According to HSE06@PBE, rhombohedral Mg4ZnO5 in R-3m has a calculated bandgap energy of 5.04 eV.
At the DFT-PBE level, the (001) facet of orthorhombic BaAg2SnS4 in I222 (film 12.5 angstroms in thickness) shows an IP of 4.98 eV.
According to DFT-PBE, the (100) surface of HfO2 in P42/nmc (19.7 Å film) has a mean NN distance of 2.056 angstrom, an extent of the slab's atomic coordinates along the surface normal of 18.55 angstrom and a separation of the closest pair of atoms of 2.017 angstrom.
At the DFT-PBEsol level, the (110) facet of tetragonal Nb2RuPt in P4/mmm (film 8.1 angstroms in thickness) shows an electronic DOS in a window of about ±0.2 eV centered on the Fermi energy of 0.994 states/eV per atom.
According to PET-OMAD-S (machine-learned potential), the (11-20) surface of MoP in P-6m2 (6.4 Å film) has a surface energy γ of 2.52 J m-2.
At the DFT (r2SCAN) level, the (110) facet of tetragonal NbN in I41md (film 7.1 angstroms in thickness) shows a calculated smallest direct gap of 0.262 eV.
At the DFT (r2SCAN) level, the (110) facet of tetragonal AgCu in P4/nmm (film 5.9 angstroms in thickness) (remark: doubtful: the k-mesh, or the interpolation on it, may be too coarse) shows an electron work function of 4.48 eV.
According to DFT-PBEsol, the (010) facet of monoclinic SnSi3CGe3 in Cm (film 7.7 angstroms in thickness) has a surface energy γ of 1.15 J m-2.
According to r2SCAN+D3(BJ), a sheet of trigonal In2SeS in P-3m1 (layer count 1) (remark: doubtful) has a conduction band minimum below the vacuum level of 4.37 eV.
At the DFT-PBE level, the (110) facet of fcc Co (film 8.7 angstroms in thickness) shows a net magnetization of 1.72 μB/atom.
According to PBE+D3(BJ), orthorhombic WHfS4 in Pmma has a formation energy of -1.11 eV atom⁻¹.
According to DFT-PBEsol, a (11-20) film of MgZnSe2 (~8 Å slab cut parallel to {110} of the cubic parent structure, with O occupying the outermost Se sites) has a conduction band minimum below the vacuum level of 3.72 eV.